First-principles data

monoclinic Cr10WRe (#12); TM (remark: doubtful: the run may have ended in a false, metastable or unconverged electronic or spin state); net magnetic moment: 0.0 μB per atom
tetragonal Zn2TaSi (#123); PBEsol; elastic constant C13: 125.2 GPa; elastic constant C33: 162.7 GPa; elastic constant C44: 74.53 GPa; Drude plasma energy (mean over directions): 6.311 eV; Drude plasma energy (in the basal plane): 6.743 eV; Drude plasma energy (along c): 5.342 eV
orthorhombic Al2Zn2O5 (#46); r2SCAN+D3(BJ) (remark: without LO-TO splitting); highest zone-center phonon frequency: 832 cm⁻¹
L12 Rh3Nb, biaxially strained by -3% in the (110) plane; HSE12; calculated band gap: 0.0 eV
monoclinic Lu3YSb2S2 (#8); PBEsol; density of states within about 0.2 eV of the Fermi level: 0.374 states/eV per atom; shear modulus (Hill average): 50.56 GPa; Young's modulus (Hill average): 125.9 GPa; Poisson's ratio (Hill average): 0.245; longitudinal speed of sound in a polycrystal: 4.247 km/s; transverse speed of sound in a polycrystal: 2.467 km/s
cubic Co4V4Si3Ge (#215); HSE06; energy of mixing from VCoGe and VCoSi in the F-43m structure: 1.119 meV/atom; hole mass (harmonic mean over directions): 1.308 m_e
rhombohedral ordered Ga0.5In0.5S (#160); HSE06; density: 4.667 g/cm³; mean distance to the nearest neighbour: 2.551 Å; lattice constant a: 3.591 Å; lattice constant c: 23.77 Å; mean distance from the Ga site to its 6 nearest neighbours: 2.491 Å
tetragonal CuAg5 (#123); LAK (remark: doubtful: it includes the strain energy of another functional's geometry); formation energy: 0.1 eV per atom
HfAgCuIn (F-43m); PBEsol; formation energy: -0.1 eV per atom
tetragonal Au4Rb6BrCl (#139); MACE-MPA-0 (machine-learned potential); lowest optical phonon at the zone centre (negative if imaginary): 10.17 cm⁻¹
chalcopyrite CdGeP2 (#122), uniaxial strain ∥ [001]: -1.5%, transverse dimensions constant; PBEsol (remark: without LO-TO splitting); highest zone-center phonon frequency: 387 cm⁻¹
SrZrN2 (R-3m); MS2; calculated band gap: 0.4 eV
tetragonal GaCuZn4As (#123); r²SCAN; calculated band gap: 0.0 eV
cubic AlGaYLa (#216); PBEsol+SOC; density of states within about 0.2 eV of the Fermi level: 0.429 states/eV per atom; mean Fermi velocity: 4.726 10⁵ m/s
tetragonal SnPb2CaTe4 (#123), +2.4% (001) biaxial strain, out-of-plane dimension fixed; rMGGAC (remark: doubtful: the run may have ended in a false, metastable or unconverged electronic or spin state); calculated band gap: 1.4 eV
orthorhombic TiZnO3 (#62); PBEsol; calculated band gap: 2.2 eV [expt.: TiZnO3 (R-3): band gap = 3.06 eV]
Li6S2Se (I4/mmm), +1.5% biaxial strain in the (001) plane, other dimensions held; optB88-vdW; energy relative to the unstrained cell: 1.902 meV/atom; mean in-plane stress, positive in tension: 1.391 GPa
tetragonal Ag2MgSiTe4 (#121), -3% (100) biaxial strain, out-of-plane dimension fixed; r²SCAN; energy relative to the unstrained cell: 17.58 meV/atom; mean in-plane stress, positive in tension: -3.203 GPa
tetragonal Al2GaInN4 (#82), +3% (001) biaxial strain, out-of-plane dimension fixed; r²SCAN; energy relative to the unstrained cell: 25.37 meV/atom; mean in-plane stress, positive in tension: 11.07 GPa
V4GaAlN2 (P-6m2); PET-MAD-S 1.6 (machine-learned potential); shear modulus (Hill average): 125.7 GPa; Young's modulus (Hill average): 311.0 GPa; elastic constant C11: 317.6 GPa; elastic constant C12: 89.26 GPa; elastic constant C13: 142.0 GPa; elastic constant C33: 435.0 GPa
In4NSbPAs (Cm); MACE-MPA-0 (machine-learned potential); formation energy: 0.0 eV per atom
orthorhombic CdPb2S3 (#71), +4.5% (001) biaxial strain, out-of-plane dimension fixed; DD-RSH-CAM; calculated smallest direct gap: 1.767 eV
monoclinic Sb2SeSTe (#9); LDA (remark: doubtful: it relaxed to a cell whose proportions differ from the given one's by over 8%); formation energy: -0.1 eV per atom
rhombohedral Fe5Mn3 (#155); AM05 (remark: doubtful: it includes the strain energy of another functional's geometry); formation energy: 0.5 eV per atom
monoclinic WZrO4 (#7); HSE06 (remark: without LO-TO splitting); highest zone-center phonon frequency: 717 cm⁻¹
monoclinic InMg2NaSe3S (#8); HSE06; mean distance from Se to its 4 nearest neighbours: 2.646 Å; mean distance from S to its 4 nearest neighbours: 2.534 Å
orthorhombic IrCuGeS4 (#74); PBEsol; transverse speed of sound in a polycrystal: 3.022 km/s; elastic Debye temperature: 389.2 K
KBiSe2 (R3m), at 1.5 GPa; r²SCAN; lowest optical phonon at the zone centre (negative if imaginary): 64.32 cm⁻¹; mean electronic relative permittivity: 8.156; long-wavelength refractive index (mean over directions): 2.856
orthorhombic In2La3 (#71), biaxially strained by -2.4% in the (010) plane; HSE06; lowest optical phonon at the zone centre (negative if imaginary): -25.11 cm⁻¹
LaTeF (P-6m2); r2SCAN+D3(BJ); volume: 24 Å³ per atom
tetragonal GaZn2PN4 (#82), biaxially strained by +1% in the (001) plane; optPBE-vdW; volume: 11 Å³ per atom
cubic AgFr2AsCl6 (#225), biaxially strained by +1.2% in the (001) plane; PBEsol; static dielectric constant: 16